{"compound": "N3 P1 Si2", "space_group": "P2_1, no. 4", "system": "with the lattice vectors of Ge2PN3", "method": "hybrid DFT (HSE06)", "calculated Eg [eV]": 2.72}
{"compound": "Mg2 O4 Ti1", "space_group": "Imma, no. 74", "system": "under 8 GPa pressure", "method": "DFT (r2SCAN)", "calculated Eg [eV]": 3.82}